First-principles data

r2SCAN on HSE06 geometries gives a manganese-on-zirconium substitution in monoclinic zirconium dioxide (charge -1, spin 2, about C1 symmetry, nucleus: O with 3 Zr at 2.07 to 2.13 Å, 2.78 Å from the atom with the most spin) (remark: in a test radical the isotropic part was over 25% off the all-electron value) a ¹⁷O Fermi contact term of -2.12 MHz and an anisotropic ¹⁷O hyperfine coupling constant b (A∥ = a + 2b) of -0.94 MHz.

harmonic transition-state theory on RPBE//rev-vdW-DF2 predicts that the dissociation of adsorbed PH3 into adsorbed PH2 and H on Mo/Si-terminated tetragonal MoSi2(110) has a 200 °C forward rate constant, log10(k/s⁻¹) of 3.9, a 300 °C forward rate constant, log10(k/s⁻¹) of 5.3, a 400 °C forward rate constant, log10(k/s⁻¹) of 6.3, a log10 of the backward rate constant in site⁻¹ s⁻¹ at 300 °C and unit coverages of 7.4 and a common logarithm of the reaction probability per molecule striking the surface from the gas at 300 °C of -2.1.

HSE06 on r2SCAN geometries gives an O atom (bonded to 3 In and 1 Zn; 3.99 Å from the defect) at an O vacancy holding two H (charge 0; as two H on metals; the missing O was bonded to 1 Ga and 3 Zn; nearest metals Zn at 1.9 Å, Zn at 2.0 Å, Zn at 2.5 Å, Ga at 3.2 Å and Zn at 3.3 Å) in amorphous In-Ga-Zn oxide (In:Ga:Zn = 2:1:3) (remark: such values missed their lab check; a learned potential made the glass) a ¹⁷O NMR quadrupolar coupling parameter C_Q of -2.97 MHz.

harmonic transition-state theory on optB88-vdW//rev-vdW-DF2 gives the reaction HfBr4* → HfBr3* + Br* on Si-terminated HfSi(210) (axes b < c < a) (remark: the same calculation in rev-vdW-DF2 missed its lab check on barriers) a 200 °C forward rate constant, log10(k/s⁻¹) of 8.3, a 300 °C forward rate constant, log10(k/s⁻¹) of 9.1, a 400 °C forward rate constant, log10(k/s⁻¹) of 9.6, a log10 of the backward rate constant in site⁻¹ s⁻¹ at 300 °C and unit coverages of 7.8 and a common logarithm of the reaction probability per molecule striking the surface from the gas at 300 °C of 0.0.

r2SCAN-D4//ωB97X-D3(BJ) predicts that gaseous Cu(nacnac)(SMe2) (name: (dimethyl sulfide)(N,N'-dimethyl-2,4-pentanediiminato)copper) (remark: not checked against measurements; the ion is at best metastable; a dipole-bound anion wouldn't show in this basis) has an adiabatic EA (anion relaxes to weakly associated fragments) of -0.77 eV.

PBEsol on r2SCAN geometries gives migration of the zinc interstitial in iridium oxide (IrO2) (P4_2/mnm, tetragonal) (remark: not checked against measurements; a structure wasn't relaxed in its final electronic state) an activation energy for migration in the [001] direction of 0.16 eV, a barrier to long-range 3D migration of 2.25 eV and a highest saddle-point energy along the Zn diffusion path relative to bulk Zn of 2.48 eV.

DFT (r2SCAN) predicts that Mg on Al's site next to a vacancy of Al in wurtzite AlN (P63mc) (net spin 2 μB at charge +2 and 1 μB at charge +1, in a metastable form at charge +1) (remark: the same atoms are lower as another defect; one charge is never the lowest (negative U); such energies were too low in their lab check) has an E_em^vert (e⁻ capture, initial q = +2) of 3.98 eV and an E_opt (vertical), hole photoionization to the valence band from charge +2 of 0.93 eV.

LAK on r2SCAN geometries gives an O atom (bonded to 3 In at 2.10 to 2.17 Å) in amorphous form of In2O3 (defect-free, quenched sample 7) (remark: such values missed their lab check; a learned potential made the glass) a ¹⁷O NMR quadrupolar coupling parameter C_Q of 1.75 MHz.

DD-PBE0 on HSE06 geometries gives a magnesium-on-hafnium substitution adjacent to a silicon-on-hafnium substitution in o-hafnia (Pca2_1, orthorhombic) (charge -3, spin 1/2, about C1 symmetry, nucleus: O with 1 Si at 1.70 Å and 2 Hf at 2.08 to 2.23 Å, 1.7 Å from the atom with the most spin) (remark: the electron may be partly the host's own) a ¹⁷O Fermi contact term of -43.6 MHz, an anisotropic ¹⁷O hyperfine coupling constant b (A∥ = a + 2b) of -6.82 MHz and a Voronoi atomic spin population ρ of 0.043 electrons.

optB86b-vdW on r2SCAN geometries predicts that migration of the rhodium interstitial in titanium diboride (TiB2) (P6/mmm, hexagonal) (remark: not checked against measurements; may not be converged with the cell's size) has a highest saddle-point energy along the Rh diffusion path relative to bulk Rh of 10.24 eV.

DFT (r2SCAN) predicts that an O atom (bonded to 2 In and 2 Zn; 3.37 Å from the defect) at interstitial H (charge +1; as a hydroxyl; nearest metals Zn at 2.3 Å, In at 2.6 Å, In at 2.7 Å, In at 2.7 Å and In at 2.8 Å) in amorphous In-Zn mixed oxide with a molar In-to-Zn ratio of 2:1 (remark: not checked against measurements; a learned potential made the glass; the structure isn't a minimum in HSE06; without the cell's charged background, about 0.2 eV higher per unit of positive charge; with the core hole its sign may differ) has an O 1s XPS binding energy shift (initial-state approximation) referenced to the mean of all O sites in the defect-free film of 0.08 eV and an initial-state contribution to the O 1s binding energy shift, referenced to the same atom with no defect present of 0.09 eV.

DFT (r2SCAN) predicts that a calcium-on-gallium substitution adjacent to an oxygen-site vacancy in β-gallium(III) oxide (on the Ga site with 4 O neighbours at a mean 1.84 Å and the O site with 3 Ga neighbours at a mean 1.91 Å, net spin 2 μB at charge +3 and 1 μB at charge +2) (remark: one charge would lose its carrier to a band; the host also self-traps holes; such energies were too low in their lab check) has an E_opt (vertical), hole photoionization to the valence band from charge +3 of 0.41 eV.

HSE06 on r2SCAN geometries gives an In atom (bonded to 6 O; 2.82 Å from the defect) at interstitial H (charge +1; as a hydroxyl; nearest metals In at 2.5 Å, Ga at 2.7 Å, In at 2.7 Å, In at 2.8 Å and Ga at 2.9 Å) in amorphous In-Ga mixed oxide with a molar In-to-Ga ratio of 1:1 (remark: such values missed their lab check, which had only other elements; a learned potential made the glass) a ¹¹⁵In quadrupole coupling C_Q (eQV_zz/h) of 144 MHz.

PBEsol on rescaled r2SCAN geometries predicts that a freestanding 1.16 nm thick membrane with (111) surface orientation, made of tantalum carbide (TaC) (Fm-3m, cubic) (9 atomic layers, both faces Ta-terminated, 300 K, current along [1-21]) (remark: not checked against measurements) has a Sharvin conductance per unit width of 6.07 G₀/nm, a Sharvin conductance per unit area of 0.408 ×10¹⁵ S/m², a ratio of ballistic conductance per cross-sectional area to that of the bulk of 0.365 and a conductivity ratio σ/σ_bulk assuming equal, constant relaxation times of 0.159.

PBEsol on r2SCAN geometries gives Pt on Si's site in RuSi (Pm-3m) (rich limits set by the pure elements or spontaneous vacancies, ignoring other compounds) (remark: not checked against measurements) a heat of solution of bulk platinum at the Ru-rich limit of 1.53 eV and a heat of solution of bulk platinum at the Si-rich limit of 2.45 eV.

r2SCAN+rVV10//rev-vdW-DF2 predicts that Al(CH3)2Cl* → Al(CH3)2* + Cl* on Br-precovered, Al-terminated Al3Ti(110) (8.6 Br/nm²) (1.4 nm² cell) (remark: the same calculation in rev-vdW-DF2 missed its lab check on clean surfaces' barriers; the layer has a lower arrangement that the search missed; the surface itself rearranges; counts from the reactant's rearranged layer; the top may be too high, as its layer is in a higher form than the reactant's; may include a further rebuilding of the surface) has a transition-state energy relative to the gas-phase reactant of 1.18 eV.

DFT (r2SCAN) gives the 24 Zn atoms in amorphous Ga-Zn oxide (Ga:Zn = 2:1) (defect-free, quenched sample 3) (remark: not checked against measurements; a learned potential made the glass) an initial-state σ(ΔE_B) of Zn 1s across atoms of 0.36 eV, a lowest Zn 1s binding energy relative to the mean over Zn atoms (initial state) of -0.54 eV and a max. initial-state Zn 1s BE shift (vs. the mean of these Zn atoms) of 1.20 eV.

PW6B95-D3(BJ)//ωB97X-D3(BJ) predicts that an intermediate of the gas-phase protolysis Ti(N(CH3)2)2Cl2 + N2H4 → Ti(N(CH3)2)2(NH2NH)Cl + HCl (singlet, whose only reacting bonds are the old H-N and the new Ti-N) (remark: not checked against measurements) has a ΔH_298 with respect to the isolated reactants of -1.8 kJ mol⁻¹.

ωB97M-V//ωB97X-D3(BJ) predicts that the gas-phase ion-pair formation e⁻ + Ge(hmds)(OH) → Ge(hmds)⁺ + OH⁻ + e⁻ (hmds: bis(trimethylsilyl)amido) (remark: not checked against measurements) has a 0 K thermochemical threshold energy of 8.30 eV.

PBE0-D3(BJ) on r2SCAN+rVV10 geometries predicts that the reaction Nb-O + HBr → Nb-Br + H-O of one molecule with one Nb-O bond in amorphous Nb2O5 network (at one 2.09 Å bond picked for a low transition state, with the attacked Nb bonded to 5 O, and the leaving O to 2 Nb at an angle of 127° to the bond) (remark: the same calculation in r2SCAN+rVV10 missed its lab check on reaction energies; a learned potential made the glass; other bonds change too; the search is unsure in glasses with a metal; the molecule falls apart with no barrier; the attacked bond doesn't fully break) has an E(product) − E(empty glass) − E(free molecule) of -1.08 eV.

PBE0-D3(BJ)//ωB97X-D3(BJ) predicts that the gas-phase dissociative electron attachment e⁻ + Cu(nacnac)(NCMe) → Cu(NCMe)⁻ (as loosely held pieces) + nacnac (NCMe: acetonitrile, nacnac: N,N'-dimethyl-2,4-pentanediiminato) (remark: not checked against measurements) has a 0 K thermochemical threshold energy of 2.83 eV.

ωB97M-V/C-PCM//B3LYP-D4 gives the aqueous cleavage of the Si-O bond of Si(OSiH3)2F-OSiH3 (a cluster model of SiO2) by water (3 further explicit waters, in pure water, associative path) (remark: this method missed its lab check) a Gibbs free energy change from the separated reactants to the fourth intermediate (an adduct) at 25 °C of 55.5 kJ mol⁻¹.

DFT (r2SCAN) gives a Zn atom (bonded to 5 O; 2.64 Å from the defect) at interstitial H (charge +1; as a hydroxyl; nearest metals Ga at 2.3 Å, Ga at 2.4 Å, Zn at 2.5 Å, Zn at 2.6 Å and Ga at 3.1 Å) in amorphous In-Ga-Zn oxide (In:Ga:Zn = 1:4:1) (remark: such values missed their lab check; a learned potential made the glass) a ⁶⁷Zn NQCC (C_Q) of 9.9 MHz and a η (EFG) of 0.09.

DFT (PBEsol) gives the band of the C-O stretch of O bonded to C and Mo (one mode per cell) at the reacting site after the step W(CO)6 → W(CO)5* + CO* on bare Mo(110) surface (1.1 nm² cell) (remark: the product may have lower forms) a ⟨d⟩ of the stretching bonds of 1.297 Å.